First-principles data

Calculations on Si3P2 (C2/m) (temperature: 300) with Boltzmann equation in r2SCAN yield a mean lattice thermal conductivity at 300 K by the Boltzmann equation in r2SCAN of 42.82 W/(m K).
With Boltzmann equation in r2SCAN, we obtain for NaLa2TaO6 (P21/c) (temperature: 300) a mean lattice thermal conductivity at 300 K by the Boltzmann equation in r2SCAN of 2.18 W/(m K), a lattice thermal conductivity in r2SCAN at 300 K in the worst direction of 2.00 W/(m K), a ratio of the lattice thermal conductivity in r2SCAN at 300 K in the best direction to that in the worst of 1.2, a mean width of the phonons, as a share of their frequency, in r2SCAN at 300 K of 3.8 % and a share of the lattice thermal conductivity that is tunnelling between modes at 300 K by the Boltzmann equation in r2SCAN of 18 %.
Calculations on ScAl3O3N2 (P6_3/mmc) (temperature: 300, grain: 20) with Boltzmann equation in r2SCAN yield a mean lattice thermal conductivity at 300 K by the Boltzmann equation in r2SCAN of 28.95 W/(m K), a lattice thermal conductivity in its worst direction at 300 K by the Boltzmann equation in r2SCAN of 25.48 W/(m K), a ratio of the best direction's lattice thermal conductivity to the worst's at 300 K by the Boltzmann equation in r2SCAN of 1.20, a mean width of the phonons, as a share of their frequency, at 300 K by the Boltzmann equation in r2SCAN of 1.3 %, a share of the lattice thermal conductivity that is tunnelling between modes at 300 K by the Boltzmann equation in r2SCAN of 2 % and a lattice thermal conductivity in r2SCAN at 300 K in grains of 20 nm of 9.8 W/(m K).
With Boltzmann equation in r2SCAN, we obtain for Cs2CuP (Cmcm) (temperature: 300) a mean lattice thermal conductivity at 300 K by the Boltzmann equation in r2SCAN of 0.61 W/(m K).
With Boltzmann equation in r2SCAN, we obtain for B2O3-II a mean lattice thermal conductivity at 300 K by the Boltzmann equation in r2SCAN of 110.97 W/(m K). Measurements on B2O3 (amorphous) find a thermal conductivity of 0.58 W/(m K) (300 K).
Calculations on GaZrS3 (R3m) with Boltzmann equation in r2SCAN+rVV10 yield a mean lattice thermal conductivity at 300 K by the Boltzmann equation in r2SCAN of 12.30 W/(m K), a share of the lattice thermal conductivity that is tunnelling between modes at 300 K by the Boltzmann equation in r2SCAN of 1 % and a mean width of the phonons, as a share of their frequency, in r2SCAN with dispersion forces at 300 K of 2.4 %.
With Boltzmann equation in r2SCAN, we obtain for Sr3OI3Cl (P-1) (temperature: 300) a mean lattice thermal conductivity at 300 K by the Boltzmann equation in r2SCAN of 0.40 W/(m K), a lattice thermal conductivity in its worst direction at 300 K by the Boltzmann equation in r2SCAN of 0.27 W/(m K), a ratio of the best direction's lattice thermal conductivity to the worst's at 300 K by the Boltzmann equation in r2SCAN of 1.97, a mean width of the phonons, as a share of their frequency, at 300 K by the Boltzmann equation in r2SCAN of 6.1 % and a share of the lattice thermal conductivity that is tunnelling between modes at 300 K by the Boltzmann equation in r2SCAN of 37 %.
With Boltzmann equation in r2SCAN+rVV10, we obtain for PbTm2Se4 (Pnma) (temperature: 300) a mean lattice thermal conductivity at 300 K by the Boltzmann equation in r2SCAN of 0.67 W/(m K), a lattice thermal conductivity in its worst direction at 300 K by the Boltzmann equation in r2SCAN of 0.50 W/(m K), a ratio of the best direction's lattice thermal conductivity to the worst's at 300 K by the Boltzmann equation in r2SCAN of 2.01, a mean width of the phonons, as a share of their frequency, in r2SCAN with dispersion forces at 300 K of 4.1 % and a share of the lattice thermal conductivity that is tunnelling between modes in r2SCAN with dispersion forces at 300 K of 28 %.
With Boltzmann equation in r2SCAN, we obtain for Na5BiMo4O16 (I4_1/a) (temperature: 300) a mean lattice thermal conductivity at 300 K by the Boltzmann equation in r2SCAN of 1.09 W/(m K), a lattice thermal conductivity in its worst direction at 300 K by the Boltzmann equation in r2SCAN of 1.06 W/(m K), a ratio of the best direction's lattice thermal conductivity to the worst's at 300 K by the Boltzmann equation in r2SCAN of 1.08, a mean width of the phonons, as a share of their frequency, in r2SCAN at 300 K of 5.2 % and a share of the lattice thermal conductivity that is tunnelling between modes in r2SCAN at 300 K of 44 %.
With Boltzmann equation in r2SCAN, we obtain for 2H-YCuO2 (temperature: 300) a mean lattice thermal conductivity at 300 K by the Boltzmann equation in r2SCAN of 21.96 W/(m K), a lattice thermal conductivity in r2SCAN at 300 K in the worst direction of 19.64 W/(m K), a ratio of the lattice thermal conductivity in r2SCAN at 300 K in the best direction to that in the worst of 1.4, a mean width of the phonons, as a share of their frequency, in r2SCAN at 300 K of 1.7 % and a share of the lattice thermal conductivity that is tunnelling between modes at 300 K by the Boltzmann equation in r2SCAN of 1 %.
Calculations on CsPdTe2 (Cmce) (temperature: 300) with Boltzmann equation in r2SCAN+rVV10 yield a mean lattice thermal conductivity at 300 K by the Boltzmann equation in r2SCAN of 0.35 W/(m K), a lattice thermal conductivity in its worst direction at 300 K by the Boltzmann equation in r2SCAN of 0.23 W/(m K), a ratio of the best direction's lattice thermal conductivity to the worst's at 300 K by the Boltzmann equation in r2SCAN of 1.85, a mean width of the phonons, as a share of their frequency, in r2SCAN with dispersion forces at 300 K of 4.1 % and a share of the lattice thermal conductivity that is tunnelling between modes in r2SCAN with dispersion forces at 300 K of 30 %.
Calculations on BaSr2Br5Cl (Pm) (temperature: 300) with Boltzmann equation in r2SCAN yield a mean lattice thermal conductivity at 300 K by the Boltzmann equation in r2SCAN of 0.57 W/(m K).
Calculations on LuAlB2O6 (C2/c) (temperature: 300, grain: 20) with Boltzmann equation in r2SCAN yield a mean lattice thermal conductivity at 300 K by the Boltzmann equation in r2SCAN of 11.20 W/(m K), a lattice thermal conductivity in its worst direction at 300 K by the Boltzmann equation in r2SCAN of 10.01 W/(m K), a ratio of the best direction's lattice thermal conductivity to the worst's at 300 K by the Boltzmann equation in r2SCAN of 1.21, a mean width of the phonons, as a share of their frequency, at 300 K by the Boltzmann equation in r2SCAN of 1.2 %, a share of the lattice thermal conductivity that is tunnelling between modes at 300 K by the Boltzmann equation in r2SCAN of 5 % and a lattice thermal conductivity in r2SCAN at 300 K in grains of 20 nm of 4.3 W/(m K).
With Boltzmann equation in r2SCAN+rVV10, we obtain for Hg2GeSe4 (I-4) a mean lattice thermal conductivity at 300 K by the Boltzmann equation in r2SCAN of 1.09 W/(m K), a lattice thermal conductivity in its worst direction at 300 K by the Boltzmann equation in r2SCAN of 0.89 W/(m K), a share of the lattice thermal conductivity that is tunnelling between modes in r2SCAN with dispersion forces at 300 K of 7 %, a mean width of the phonons, as a share of their frequency, in r2SCAN with dispersion forces at 300 K of 3.7 % and a ratio of the best direction's lattice thermal conductivity to the worst's at 300 K by the Boltzmann equation in r2SCAN of 1.33.
Calculations on Ca2Mg2WSb2O12 (C2/m) (temperature: 300) with Boltzmann equation in r2SCAN yield a mean lattice thermal conductivity at 300 K by the Boltzmann equation in r2SCAN of 6.13 W/(m K).
Calculations on KTeSe (I-42d) (temperature: 300) with Boltzmann equation in r2SCAN+rVV10 yield a mean lattice thermal conductivity at 300 K by the Boltzmann equation in r2SCAN of 0.34 W/(m K), a lattice thermal conductivity in its worst direction at 300 K by the Boltzmann equation in r2SCAN of 0.27 W/(m K), a ratio of the best direction's lattice thermal conductivity to the worst's at 300 K by the Boltzmann equation in r2SCAN of 1.38, a mean width of the phonons, as a share of their frequency, in r2SCAN with dispersion forces at 300 K of 5.5 % and a share of the lattice thermal conductivity that is tunnelling between modes in r2SCAN with dispersion forces at 300 K of 45 %.
With Boltzmann equation in r2SCAN+rVV10, we obtain for K2Hg3Se4 (Pbcn) (temperature: 300) a mean lattice thermal conductivity at 300 K by the Boltzmann equation in r2SCAN of 0.37 W/(m K), a lattice thermal conductivity in its worst direction at 300 K by the Boltzmann equation in r2SCAN of 0.27 W/(m K), a ratio of the best direction's lattice thermal conductivity to the worst's at 300 K by the Boltzmann equation in r2SCAN of 1.75, a mean width of the phonons, as a share of their frequency, in r2SCAN with dispersion forces at 300 K of 7.3 % and a share of the lattice thermal conductivity that is tunnelling between modes in r2SCAN with dispersion forces at 300 K of 45 %.
Calculations on CsI2Br (Pnma) (temperature: 300) with Boltzmann equation in r2SCAN+rVV10 yield a mean lattice thermal conductivity at 300 K by the Boltzmann equation in r2SCAN of 0.33 W/(m K).
With Boltzmann equation in r2SCAN, we obtain for double perovskite Ca2AlTaO6 (temperature: 300, grain: 20) a mean lattice thermal conductivity at 300 K by the Boltzmann equation in r2SCAN of 6.50 W/(m K), a lattice thermal conductivity in its worst direction at 300 K by the Boltzmann equation in r2SCAN of 6.09 W/(m K), a ratio of the best direction's lattice thermal conductivity to the worst's at 300 K by the Boltzmann equation in r2SCAN of 1.14, a mean width of the phonons, as a share of their frequency, at 300 K by the Boltzmann equation in r2SCAN of 1.8 %, a share of the lattice thermal conductivity that is tunnelling between modes at 300 K by the Boltzmann equation in r2SCAN of 9 % and a lattice thermal conductivity in r2SCAN at 300 K in grains of 20 nm of 3.1 W/(m K).
With Boltzmann equation in r2SCAN, we obtain for chalcopyrite AgGaS2 (temperature: 300) a mean lattice thermal conductivity at 300 K by the Boltzmann equation in r2SCAN of 1.05 W/(m K). Measurements on it find a thermal conductivity of 1.4 W/(m K) (chalcopyrite).
Calculations on MgAl2Sb2Se4 (P-3m1) (temperature: 300) with Boltzmann equation in r2SCAN+rVV10 yield a mean lattice thermal conductivity at 300 K by the Boltzmann equation in r2SCAN of 7.52 W/(m K), a lattice thermal conductivity in its worst direction at 300 K by the Boltzmann equation in r2SCAN of 0.58 W/(m K), a ratio of the lattice thermal conductivity in r2SCAN with dispersion forces at 300 K in the best direction to that in the worst of 19.0, a mean width of the phonons, as a share of their frequency, in r2SCAN with dispersion forces at 300 K of 1.0 % and a share of the lattice thermal conductivity that is tunnelling between modes at 300 K by the Boltzmann equation in r2SCAN of 1 %.
Calculations on KInS2 (R-3m) (temperature: 300) with Boltzmann equation in r2SCAN yield a mean lattice thermal conductivity at 300 K by the Boltzmann equation in r2SCAN of 2.75 W/(m K).
With Boltzmann equation in r2SCAN+rVV10, we obtain for PdPt2S6 (R-3m) (temperature: 300) a mean lattice thermal conductivity at 300 K by the Boltzmann equation in r2SCAN of 81.77 W/(m K).
With Boltzmann equation in r2SCAN, we obtain for RbLaO2 (R-3m) (temperature: 300) a mean lattice thermal conductivity at 300 K by the Boltzmann equation in r2SCAN of 4.43 W/(m K) and a share of the lattice thermal conductivity that is tunnelling between modes at 300 K by the Boltzmann equation in r2SCAN of 4 %.